Calculated properties

a single W adatom on Mo(110) with Ag in a quarter of its top layer by RPBE (remark: the same calculation in r2SCAN+rVV10 missed its lab check on metal adatoms; the adatom is metastable, as it's lower once it enters or rearranges the surface; the added element's arrangement is assumed) => adsorption energy from the free atom (negative if bound) -6.094 eV
a single Ge adatom on Cu(100) by RPBE (remark: not checked against measurements) => adsorption energy from the free atom (negative if bound) -3.598 eV
isolated Ru adatom on Pt(111) under 1.5% biaxial tensile strain by RPBE (remark: the same calculation in r2SCAN+rVV10 missed its lab check on metal adatoms; the program warned about an electronic state) => adsorption energy from the free atom (negative if bound) -4.292 eV
lone tantalum adatom on monolayer MoTe2 by r2SCAN+rVV10 (remark: this method missed its lab check on metal adatoms; the adatom is metastable, as it's lower once it enters or rearranges the surface; the program warned about an electronic state) => adsorption energy from the free atom (negative if bound) -2.439 eV
isolated Ag adatom on Ir(111) under 3% biaxial tensile strain by RPBE (remark: the same calculation in r2SCAN+rVV10 missed its lab check on metal adatoms) => adsorption energy from the free atom (negative if bound) -2.155 eV
a single Hf adatom on W(100) by r2SCAN+rVV10 (remark: this method missed its lab check on metal adatoms; the program warned about an electronic state; the slab's magnetism may be an artefact) => adsorption energy from the free atom (negative if bound) -7.181 eV